Calculated properties

Compound, Space group, Case, Method, "Share of the lattice thermal conductivity that is tunnelling between modes at 300 K by the Boltzmann equation in r2SCAN, with one element's mass changed [%]", "Share of the heat-carrying phonons' scattering that is by four-phonon collisions at 300 K by the Boltzmann equation in r2SCAN, with one element's mass changed [%]", "Free path beyond which half of the heat is carried at 300 K by the Boltzmann equation in r2SCAN, with one element's mass changed [nm]", "Lattice thermal conductivity along a at 300 K by the Boltzmann equation in r2SCAN, with one element's mass changed [W/(m K)]", "Lattice thermal conductivity along b at 300 K by the Boltzmann equation in r2SCAN, with one element's mass changed [W/(m K)]", "Lattice thermal conductivity along c at 300 K by the Boltzmann equation in r2SCAN, with one element's mass changed [W/(m K)]"
SrNb8O14, Pbam, "temperature: 300, mass of: Sr, mass: 30.0", "Boltzmann equation in r²SCAN, with Sr's mass set to 30", 11.68, 8.2, 36.8, 3.50, 4.34, 6.26
WTeSe, P-3m1, "temperature: 300, mass of: Se, mass: 32.1", "Boltzmann equation in r²SCAN+D4, with Se's mass set to 32.1", 0.00, 3.0, 143.7, 41.39, 41.39, 1.89
trigonal SiSe2, P-3m1, "temperature: 300, mass of: Se, mass: 32.1", "Boltzmann equation in r²SCAN+rVV10, with Se's mass set to 32.1", 0.93, 3.8, 28.6, 24.45, 24.45, 3.09
NaYSe2, R-3m, "temperature: 300, mass of: Na, mass: 39.1", "Boltzmann equation in r²SCAN, with Na's mass set to 39.1", 2.80, 18.8, 14.3, 4.42, 4.42, 1.54
Ca2ZnN2, I4/mmm, "temperature: 300, mass of: Zn, mass: 20.0", "Boltzmann equation in r²SCAN, with Zn's mass set to 20", 1.76, 7.0, 25.9, 12.98, 12.98, 13.11
MgCd3Se4, P-43m, "temperature: 300, mass of: Mg, mass: 58.0", "Boltzmann equation in r²SCAN+rVV10, with Mg's mass set to 58", 4.00, 26.0, 106.2, 4.93, 4.93, 4.93
tetragonal ordered Mg0.5Hg0.5Te, I-42d, "temperature: 300, mass of: Hg, mass: 63.5", "Boltzmann equation in r²SCAN+rVV10, with Hg's mass set to 63.5", 6.78, 37.9, 42.4, 1.39, 1.39, 1.39
AgCd2AlSe4, I-42m, "temperature: 300, mass of: Cd, mass: 200.6", "Boltzmann equation in r²SCAN+rVV10, with Cd's mass set to 200.6", 6.00, 31.0, 95.4, 1.53, 1.53, 1.59
HgZn3Te4, I-42m, "temperature: 300, mass of: Hg, mass: 65.4", "Boltzmann equation in r²SCAN+rVV10, with Hg's mass set to 65.4", 2.21, 31.1, 128.5, 5.97, 5.97, 5.29
rhombohedral K4ZnAs2, R-3m, "temperature: 300, mass of: Zn, mass: 200.6", "Boltzmann equation in r²SCAN+rVV10, with Zn's mass set to 200.6", 8.33, 10.4, 21.0, 1.23, 1.23, 1.32
Ba3Ga2N4, Pnna, "temperature: 300, mass of: Ba, mass: 87.6", "Boltzmann equation in r²SCAN, with Ba's mass set to 87.6", 21.15, 5.7, 12.8, 2.00, 2.99, 1.71
ilmenite-type MgSnO3, R-3, "temperature: 300, mass of: Mg, mass: 65.4", "Boltzmann equation in r²SCAN, with Mg's mass set to 65.4", 2.04, 4.1, 98.1, 12.77, 12.77, 11.88
GaSbS4, P2/m, "temperature: 300, mass of: Ga, mass: 114.8", "Boltzmann equation in r²SCAN+rVV10, with Ga's mass set to 114.8", 3.09, 4.9, 43.0, 6.32, 6.70, 1.69
rhombohedral ZnGaAsS, R3m, "temperature: 300, mass of: S, mass: 75.0", "Boltzmann equation in r²SCAN+rVV10, with S's mass set to 75", 0.00, 10.0, 110.8, 18.54, 18.54, 18.02
chalcopyrite BeSiAs2, -, "temperature: 300, mass of: As, mass: 31.0", "Boltzmann equation in r²SCAN, with As's mass set to 31", 0.35, 6.4, 742.9, 104.99, 104.99, 103.12
tetragonal CuAl3As2Se2, P-4m2, "temperature: 300, mass of: Cu, mass: 27.0", "Boltzmann equation in r²SCAN, with Cu's mass set to 27", 0.28, 19.7, 183.9, 26.94, 26.94, 15.57
orthorhombic Cs2Zn3SnP4, C222, "temperature: 300, mass of: Cs, mass: 1.0", "Boltzmann equation in r²SCAN+rVV10, with Cs's mass set to 1", 6.00, 7.0, 43.9, 2.24, 3.45, 3.30
zinc-blende BePo, -, "temperature: 300, mass of: Be, mass: 24.0", "Boltzmann equation in r²SCAN+rVV10, with Be's mass set to 24", 0.13, 41.4, 299.2, 84.19, 84.19, 84.19
KLa2NbO6, C2/m, "temperature: 300, mass of: K, mass: 137.3", "Boltzmann equation in r²SCAN, with K's mass set to 137.3", 10.98, 6.9, 46.6, 3.25, 3.88, 2.84
beta-Sr2SiO4, -, "temperature: 300, mass of: Sr, mass: 40.1", "Boltzmann equation in r²SCAN, with Sr's mass set to 40.1", 25.41, 15.1, 13.2, 2.18, 3.06, 2.14
tetragonal LaOI, P4/nmm, "temperature: 300, mass of: I, mass: 79.9", "Boltzmann equation in r²SCAN+rVV10, with I's mass set to 79.9", 1.23, 8.7, 36.3, 10.38, 10.38, 1.13
cubic Ca6ThO8, Fm-3m, "temperature: 300, grain: 20, mass of: Th, mass: 91.2", "Boltzmann equation in r²SCAN, with Th's mass set to 91.2", 10.31, 10.7, 26.5, 4.55, 4.55, 4.55
triclinic Sr2La2MgSn3O12, P1, "temperature: 300, mass of: Sn, mass: 47.9", "Boltzmann equation in r²SCAN, with Sn's mass set to 47.9", 14.51, 5.9, 68.9, 3.90, 4.35, 4.29
orthorhombic BiScS3, Pnma, "temperature: 300, mass of: Sc, mass: 118.0", "Boltzmann equation in r²SCAN+rVV10, with Sc's mass set to 118", 7.16, 9.2, 32.9, 1.49, 4.02, 1.14
orthorhombic Mg3MoN4, Pmn2_1, "temperature: 300, mass of: Mo, mass: 24.3", "Boltzmann equation in r²SCAN, with Mo's mass set to 24.3", 0.79, 2.9, 128.7, 41.28, 37.27, 43.33